| Formula | Case | Method | Remark | log₁₀ of the second-order rate constant (cm³ molecule⁻¹ s⁻¹) in the infinite-pressure limit at 100 °C | log₁₀ of the second-order rate constant (cm³ molecule⁻¹ s⁻¹) in the infinite-pressure limit at 200 °C | log₁₀ of the second-order rate constant (cm³ molecule⁻¹ s⁻¹) in the infinite-pressure limit at 300 °C | log₁₀ of the second-order rate constant (cm³ molecule⁻¹ s⁻¹) in the infinite-pressure limit at 400 °C |
|---|---|---|---|---|---|---|---|
| gas-phase reaction HN(CH3)2 + Si(CH3)(OSiH3)3 → CH4 + Si(OSiH3)3(N(CH3)2) | second reactant: a molecular model of a methyl; surface modeled: a low-k organosilicate | transition-state theory with Eckart tunneling on PW6B95-D3(BJ)//ωB97X-D3(BJ) | not checked against measurements | -39.4 | -34.2 | -30.7 | -28.2 |